First-principles data

crystal; symmetry; system; method; result; measured
ZrPtGe; F-43m; temperature: 300; r²SCAN; "lattice thermal conductivity in its best direction at 300 K by the Boltzmann equation in r2SCAN 14.24 W/(m K); lattice thermal conductivity in its worst direction at 300 K by the Boltzmann equation in r2SCAN 14.24 W/(m K); ratio of the best direction's lattice thermal conductivity to the worst's at 300 K by the Boltzmann equation in r2SCAN 1.00; mean lattice thermal conductivity with one isotope of each element at 300 K by the Boltzmann equation in r2SCAN 14.93 W/(m K); mean width of the phonons, as a share of their frequency, at 300 K by the Boltzmann equation in r2SCAN 0.5 %; share of the lattice thermal conductivity that is tunnelling between modes at 300 K by the Boltzmann equation in r2SCAN 1 %"; -
Ba2La2MgW2O12; R-3; temperature: 300; r²SCAN; "lattice thermal conductivity in its best direction at 300 K by the Boltzmann equation in r2SCAN 2.80 W/(m K); lattice thermal conductivity in r2SCAN at 300 K in the worst direction 1.94 W/(m K); ratio of the lattice thermal conductivity in r2SCAN at 300 K in the best direction to that in the worst 1.4; mean lattice thermal conductivity with one isotope of each element at 300 K by the Boltzmann equation in r2SCAN 2.52 W/(m K); mean width of the phonons, as a share of their frequency, in r2SCAN at 300 K 3.6 %; share of the lattice thermal conductivity that is tunnelling between modes at 300 K by the Boltzmann equation in r2SCAN 17 %"; -
cubic lithium zinc antimonide; -; temperature: 300, grain: 50; r²SCAN; "lattice thermal conductivity in its best direction at 300 K by the Boltzmann equation in r2SCAN 5.60 W/(m K); lattice thermal conductivity in its worst direction at 300 K by the Boltzmann equation in r2SCAN 5.60 W/(m K); ratio of the best direction's lattice thermal conductivity to the worst's at 300 K by the Boltzmann equation in r2SCAN 1.00; mean lattice thermal conductivity with one isotope of each element at 300 K by the Boltzmann equation in r2SCAN 5.71 W/(m K); mean width of the phonons, as a share of their frequency, at 300 K by the Boltzmann equation in r2SCAN 1.8 %; free path beyond which half of the heat is carried at 300 K by the Boltzmann equation in r2SCAN 26.8 nm"; -
cubic boron arsenide; F-43m; temperature: 300; r²SCAN; "lattice thermal conductivity in its best direction at 300 K by the Boltzmann equation in r2SCAN 1409.03 W/(m K); mean lattice thermal conductivity with one isotope of each element at 300 K by the Boltzmann equation in r2SCAN 1655.95 W/(m K); share of the heat-carrying phonons' scattering that is by four-phonon collisions at 300 K by the Boltzmann equation in r2SCAN 24 %; free path beyond which half of the heat is carried at 300 K by the Boltzmann equation in r2SCAN 1303.7 nm; lattice thermal conductivity along a at 300 K by the Boltzmann equation in r2SCAN 1409.03 W/(m K); lattice thermal conductivity along b at 300 K by the Boltzmann equation in r2SCAN 1409.03 W/(m K)"; thermal conductivity 1300 W/(m K) (cubic)
LiBaLuS3; C2/m; -; r²SCAN; "lattice thermal conductivity in its best direction at 300 K by the Boltzmann equation in r2SCAN 3.53 W/(m K); free path beyond which half of the heat is carried at 300 K by the Boltzmann equation in r2SCAN 46.6 nm; mean lattice thermal conductivity with one isotope of each element at 300 K by the Boltzmann equation in r2SCAN 2.66 W/(m K); share of the heat-carrying phonons' scattering that is by four-phonon collisions at 300 K by the Boltzmann equation in r2SCAN 9 %"; -
MgCd(CO3)2; P-1; temperature: 300; r²SCAN; "lattice thermal conductivity in its best direction at 300 K by the Boltzmann equation in r2SCAN 3.69 W/(m K); mean lattice thermal conductivity with one isotope of each element at 300 K by the Boltzmann equation in r2SCAN 3.10 W/(m K); share of the heat-carrying phonons' scattering that is by four-phonon collisions at 300 K by the Boltzmann equation in r2SCAN 10 %; free path beyond which half of the heat is carried at 300 K by the Boltzmann equation in r2SCAN 15.9 nm"; -
zircon-type yttrium arsenate; -; temperature: 300, grain: 20; r²SCAN; "lattice thermal conductivity in its best direction at 300 K by the Boltzmann equation in r2SCAN 17.94 W/(m K); mean lattice thermal conductivity with one isotope of each element at 300 K by the Boltzmann equation in r2SCAN 13.38 W/(m K); share of the heat-carrying phonons' scattering that is by four-phonon collisions at 300 K by the Boltzmann equation in r2SCAN 6 %; free path beyond which half of the heat is carried at 300 K by the Boltzmann equation in r2SCAN 36.7 nm"; -
ordered K0.25Na0.75S; P-3m1; temperature: 300; r²SCAN; "lattice thermal conductivity in its best direction at 300 K by the Boltzmann equation in r2SCAN 1.81 W/(m K); lattice thermal conductivity in its worst direction at 300 K by the Boltzmann equation in r2SCAN 1.11 W/(m K); ratio of the best direction's lattice thermal conductivity to the worst's at 300 K by the Boltzmann equation in r2SCAN 1.63; mean lattice thermal conductivity with one isotope of each element at 300 K by the Boltzmann equation in r2SCAN 1.58 W/(m K); mean width of the phonons, as a share of their frequency, at 300 K by the Boltzmann equation in r2SCAN 5.4 %; free path beyond which half of the heat is carried at 300 K by the Boltzmann equation in r2SCAN 6.6 nm"; -
spinel MgRh2O4; Fd-3m; temperature: 300; r²SCAN; "lattice thermal conductivity in its best direction at 300 K by the Boltzmann equation in r2SCAN 55.93 W/(m K); mean lattice thermal conductivity with one isotope of each element at 300 K by the Boltzmann equation in r2SCAN 56.22 W/(m K); share of the heat-carrying phonons' scattering that is by four-phonon collisions at 300 K by the Boltzmann equation in r2SCAN 3 %; free path beyond which half of the heat is carried at 300 K by the Boltzmann equation in r2SCAN 206.2 nm"; -
La2NI2Br; Ibam; temperature: 300; r²SCAN; "lattice thermal conductivity in its best direction at 300 K by the Boltzmann equation in r2SCAN 1.48 W/(m K); mean lattice thermal conductivity with one isotope of each element at 300 K by the Boltzmann equation in r2SCAN 0.79 W/(m K); share of the heat-carrying phonons' scattering that is by four-phonon collisions at 300 K by the Boltzmann equation in r2SCAN 11 %; free path beyond which half of the heat is carried at 300 K by the Boltzmann equation in r2SCAN 2.1 nm"; -
KLaPdO3; C2/m; temperature: 300; r²SCAN; "lattice thermal conductivity in its best direction at 300 K by the Boltzmann equation in r2SCAN 5.07 W/(m K); lattice thermal conductivity in r2SCAN at 300 K in the worst direction 1.40 W/(m K); ratio of the lattice thermal conductivity in r2SCAN at 300 K in the best direction to that in the worst 3.6; mean lattice thermal conductivity with one isotope of each element at 300 K by the Boltzmann equation in r2SCAN 3.68 W/(m K); mean width of the phonons, as a share of their frequency, in r2SCAN at 300 K 4.3 %; share of the lattice thermal conductivity that is tunnelling between modes at 300 K by the Boltzmann equation in r2SCAN 8 %"; -
Dy2OSe2; Pnma; temperature: 300; r²SCAN; "lattice thermal conductivity in its best direction at 300 K by the Boltzmann equation in r2SCAN 5.23 W/(m K); mean lattice thermal conductivity with one isotope of each element at 300 K by the Boltzmann equation in r2SCAN 3.01 W/(m K); share of the heat-carrying phonons' scattering that is by four-phonon collisions at 300 K by the Boltzmann equation in r2SCAN 5 %; free path beyond which half of the heat is carried at 300 K by the Boltzmann equation in r2SCAN 24.0 nm"; -
LiSi2As3; Cc; temperature: 300, grain: 50; r²SCAN; "lattice thermal conductivity in its best direction at 300 K by the Boltzmann equation in r2SCAN 17.35 W/(m K); mean lattice thermal conductivity with one isotope of each element at 300 K by the Boltzmann equation in r2SCAN 15.56 W/(m K); share of the heat-carrying phonons' scattering that is by four-phonon collisions at 300 K by the Boltzmann equation in r2SCAN 11 %; free path beyond which half of the heat is carried at 300 K by the Boltzmann equation in r2SCAN 167.0 nm; share of the lattice thermal conductivity in r2SCAN at 300 K that is left in grains of 50 nm 33 %"; -
RuTe2; Pa-3; temperature: 300; r²SCAN; "lattice thermal conductivity in its best direction at 300 K by the Boltzmann equation in r2SCAN 17.04 W/(m K); lattice thermal conductivity in its worst direction at 300 K by the Boltzmann equation in r2SCAN 17.04 W/(m K); ratio of the best direction's lattice thermal conductivity to the worst's at 300 K by the Boltzmann equation in r2SCAN 1.00; mean lattice thermal conductivity with one isotope of each element at 300 K by the Boltzmann equation in r2SCAN 19.39 W/(m K); mean width of the phonons, as a share of their frequency, in r2SCAN at 300 K 0.2 %; share of the lattice thermal conductivity that is tunnelling between modes at 300 K by the Boltzmann equation in r2SCAN 2 %"; -
RaTe2O5; P2_12_12_1; temperature: 300; r²SCAN; "lattice thermal conductivity in its best direction at 300 K by the Boltzmann equation in r2SCAN 0.90 W/(m K); mean lattice thermal conductivity with one isotope of each element at 300 K by the Boltzmann equation in r2SCAN 0.77 W/(m K); share of the heat-carrying phonons' scattering that is by four-phonon collisions at 300 K by the Boltzmann equation in r2SCAN 15 %; free path beyond which half of the heat is carried at 300 K by the Boltzmann equation in r2SCAN 8.2 nm"; -
Li3GaAs2; Cmce; temperature: 300, grain: 50; r²SCAN; "lattice thermal conductivity in its best direction at 300 K by the Boltzmann equation in r2SCAN 5.82 W/(m K); mean lattice thermal conductivity with one isotope of each element at 300 K by the Boltzmann equation in r2SCAN 5.03 W/(m K); share of the heat-carrying phonons' scattering that is by four-phonon collisions at 300 K by the Boltzmann equation in r2SCAN 5 %; free path beyond which half of the heat is carried at 300 K by the Boltzmann equation in r2SCAN 45.5 nm; lattice thermal conductivity along a at 300 K by the Boltzmann equation in r2SCAN 5.82 W/(m K); lattice thermal conductivity along b at 300 K by the Boltzmann equation in r2SCAN 3.74 W/(m K)"; -
Cs2Zn10P3Br13; Cm; temperature: 300; r2SCAN+rVV10; "lattice thermal conductivity in its best direction at 300 K by the Boltzmann equation in r2SCAN 0.33 W/(m K); mean lattice thermal conductivity with one isotope of each element at 300 K by the Boltzmann equation in r2SCAN 0.31 W/(m K); share of the heat-carrying phonons' scattering that is by four-phonon collisions at 300 K by the Boltzmann equation in r2SCAN 26 %; free path beyond which half of the heat is carried at 300 K by the Boltzmann equation in r2SCAN 6.9 nm"; -
La3O2NSe; R3m; temperature: 300; r²SCAN; "lattice thermal conductivity in its best direction at 300 K by the Boltzmann equation in r2SCAN 6.09 W/(m K); lattice thermal conductivity in its worst direction at 300 K by the Boltzmann equation in r2SCAN 4.78 W/(m K); ratio of the best direction's lattice thermal conductivity to the worst's at 300 K by the Boltzmann equation in r2SCAN 1.27; mean lattice thermal conductivity with one isotope of each element at 300 K by the Boltzmann equation in r2SCAN 5.69 W/(m K); mean width of the phonons, as a share of their frequency, at 300 K by the Boltzmann equation in r2SCAN 2.5 %; share of the lattice thermal conductivity that is tunnelling between modes at 300 K by the Boltzmann equation in r2SCAN 3 %"; -
lead aluminate; Ama2; temperature: 300; r²SCAN; "lattice thermal conductivity in its best direction at 300 K by the Boltzmann equation in r2SCAN 2.94 W/(m K); lattice thermal conductivity in its worst direction at 300 K by the Boltzmann equation in r2SCAN 1.92 W/(m K); ratio of the best direction's lattice thermal conductivity to the worst's at 300 K by the Boltzmann equation in r2SCAN 1.53; mean lattice thermal conductivity with one isotope of each element at 300 K by the Boltzmann equation in r2SCAN 2.36 W/(m K); mean width of the phonons, as a share of their frequency, in r2SCAN at 300 K 2.8 %; share of the lattice thermal conductivity that is tunnelling between modes in r2SCAN at 300 K 15 %"; -
IrPS; P213; temperature: 300; r²SCAN; "lattice thermal conductivity in its best direction at 300 K by the Boltzmann equation in r2SCAN 51.77 W/(m K); lattice thermal conductivity in its worst direction at 300 K by the Boltzmann equation in r2SCAN 51.77 W/(m K); ratio of the best direction's lattice thermal conductivity to the worst's at 300 K by the Boltzmann equation in r2SCAN 1.00; mean lattice thermal conductivity with one isotope of each element at 300 K by the Boltzmann equation in r2SCAN 52.86 W/(m K); mean width of the phonons, as a share of their frequency, at 300 K by the Boltzmann equation in r2SCAN 0.2 %; share of the lattice thermal conductivity that is tunnelling between modes at 300 K by the Boltzmann equation in r2SCAN 0.0 %"; -
potassium tantalum oxide; Pm-3m; temperature: 300; r²SCAN; "lattice thermal conductivity in its best direction at 300 K by the Boltzmann equation in r2SCAN 9.66 W/(m K); lattice thermal conductivity in its worst direction at 300 K by the Boltzmann equation in r2SCAN 9.66 W/(m K); ratio of the best direction's lattice thermal conductivity to the worst's at 300 K by the Boltzmann equation in r2SCAN 1.00; mean lattice thermal conductivity with one isotope of each element at 300 K by the Boltzmann equation in r2SCAN 9.72 W/(m K); mean width of the phonons, as a share of their frequency, in r2SCAN at 300 K 2.7 %; free path beyond which half of the heat is carried at 300 K by the Boltzmann equation in r2SCAN 5.6 nm"; -
ordered Hf0.5Ti0.5Cl2; Pmmn; temperature: 300; r2SCAN+rVV10; "lattice thermal conductivity in its best direction at 300 K by the Boltzmann equation in r2SCAN 29.52 W/(m K); mean lattice thermal conductivity with one isotope of each element at 300 K by the Boltzmann equation in r2SCAN 17.63 W/(m K); share of the heat-carrying phonons' scattering that is by four-phonon collisions at 300 K by the Boltzmann equation in r2SCAN 3 %; free path beyond which half of the heat is carried at 300 K by the Boltzmann equation in r2SCAN 81.4 nm"; -
lithium nitridotungstate; P4_2/nmc; -; r²SCAN; "lattice thermal conductivity in its best direction at 300 K by the Boltzmann equation in r2SCAN 9.35 W/(m K); free path beyond which half of the heat is carried at 300 K by the Boltzmann equation in r2SCAN 56.7 nm; mean lattice thermal conductivity with one isotope of each element at 300 K by the Boltzmann equation in r2SCAN 9.51 W/(m K); share of the heat-carrying phonons' scattering that is by four-phonon collisions at 300 K by the Boltzmann equation in r2SCAN 4 %"; -
Na2Ca5I12; P-1; -; r²SCAN; "lattice thermal conductivity in its best direction at 300 K by the Boltzmann equation in r2SCAN 0.61 W/(m K); free path beyond which half of the heat is carried at 300 K by the Boltzmann equation in r2SCAN 13.7 nm; mean lattice thermal conductivity with one isotope of each element at 300 K by the Boltzmann equation in r2SCAN 0.45 W/(m K); share of the heat-carrying phonons' scattering that is by four-phonon collisions at 300 K by the Boltzmann equation in r2SCAN 20 %"; -
Mg2HgF6; P-31m; -; r²SCAN; "lattice thermal conductivity in its best direction at 300 K by the Boltzmann equation in r2SCAN 4.86 W/(m K); free path beyond which half of the heat is carried at 300 K by the Boltzmann equation in r2SCAN 18.6 nm; mean lattice thermal conductivity with one isotope of each element at 300 K by the Boltzmann equation in r2SCAN 4.52 W/(m K); share of the heat-carrying phonons' scattering that is by four-phonon collisions at 300 K by the Boltzmann equation in r2SCAN 9 %"; -
TlLa2CuSe4; Cmcm; temperature: 300; r2SCAN+rVV10; "lattice thermal conductivity in its best direction at 300 K by the Boltzmann equation in r2SCAN 0.69 W/(m K); lattice thermal conductivity in its worst direction at 300 K by the Boltzmann equation in r2SCAN 0.37 W/(m K); ratio of the best direction's lattice thermal conductivity to the worst's at 300 K by the Boltzmann equation in r2SCAN 1.88; mean lattice thermal conductivity with one isotope of each element at 300 K by the Boltzmann equation in r2SCAN 0.59 W/(m K); mean width of the phonons, as a share of their frequency, in r2SCAN with dispersion forces at 300 K 7.9 %; share of the lattice thermal conductivity that is tunnelling between modes in r2SCAN with dispersion forces at 300 K 27 %"; -
SrCd4O5; I4/m; -; r²SCAN; "lattice thermal conductivity in its best direction at 300 K by the Boltzmann equation in r2SCAN 4.93 W/(m K); free path beyond which half of the heat is carried at 300 K by the Boltzmann equation in r2SCAN 62.5 nm; mean lattice thermal conductivity with one isotope of each element at 300 K by the Boltzmann equation in r2SCAN 4.71 W/(m K); share of the heat-carrying phonons' scattering that is by four-phonon collisions at 300 K by the Boltzmann equation in r2SCAN 12 %"; -
K2Li3InO4; P2_1/c; -; r²SCAN; "lattice thermal conductivity in its best direction at 300 K by the Boltzmann equation in r2SCAN 2.13 W/(m K); free path beyond which half of the heat is carried at 300 K by the Boltzmann equation in r2SCAN 13.9 nm; mean lattice thermal conductivity with one isotope of each element at 300 K by the Boltzmann equation in r2SCAN 1.62 W/(m K); share of the heat-carrying phonons' scattering that is by four-phonon collisions at 300 K by the Boltzmann equation in r2SCAN 16 %"; -
Cu2AlBS4; I-42m; temperature: 300; r²SCAN; "lattice thermal conductivity in its best direction at 300 K by the Boltzmann equation in r2SCAN 9.64 W/(m K); mean lattice thermal conductivity with one isotope of each element at 300 K by the Boltzmann equation in r2SCAN 9.06 W/(m K); share of the heat-carrying phonons' scattering that is by four-phonon collisions at 300 K by the Boltzmann equation in r2SCAN 10 %; free path beyond which half of the heat is carried at 300 K by the Boltzmann equation in r2SCAN 119.1 nm"; -
Ta3Fe2OsSb3; I-4m2; temperature: 300; r²SCAN; "lattice thermal conductivity in its best direction at 300 K by the Boltzmann equation in r2SCAN 18.90 W/(m K); lattice thermal conductivity in r2SCAN at 300 K in the worst direction 11.17 W/(m K); ratio of the lattice thermal conductivity in r2SCAN at 300 K in the best direction to that in the worst 1.7; mean lattice thermal conductivity with one isotope of each element at 300 K by the Boltzmann equation in r2SCAN 16.43 W/(m K); mean width of the phonons, as a share of their frequency, at 300 K by the Boltzmann equation in r2SCAN 0.4 %; share of the lattice thermal conductivity that is tunnelling between modes at 300 K by the Boltzmann equation in r2SCAN 1 %"; -
Li2HgSiO4; Pnma; temperature: 300; r²SCAN; "lattice thermal conductivity in its best direction at 300 K by the Boltzmann equation in r2SCAN 4.45 W/(m K); mean lattice thermal conductivity with one isotope of each element at 300 K by the Boltzmann equation in r2SCAN 3.26 W/(m K); share of the heat-carrying phonons' scattering that is by four-phonon collisions at 300 K by the Boltzmann equation in r2SCAN 15 %; free path beyond which half of the heat is carried at 300 K by the Boltzmann equation in r2SCAN 16.5 nm"; -
SrCd2As2; P-3m1; temperature: 300, grain: 50; r²SCAN; "lattice thermal conductivity in its best direction at 300 K by the Boltzmann equation in r2SCAN 3.14 W/(m K); mean lattice thermal conductivity with one isotope of each element at 300 K by the Boltzmann equation in r2SCAN 2.91 W/(m K); share of the heat-carrying phonons' scattering that is by four-phonon collisions at 300 K by the Boltzmann equation in r2SCAN 7 %; free path beyond which half of the heat is carried at 300 K by the Boltzmann equation in r2SCAN 44.1 nm; lattice thermal conductivity along a at 300 K by the Boltzmann equation in r2SCAN 3.14 W/(m K); lattice thermal conductivity along b at 300 K by the Boltzmann equation in r2SCAN 3.14 W/(m K)"; -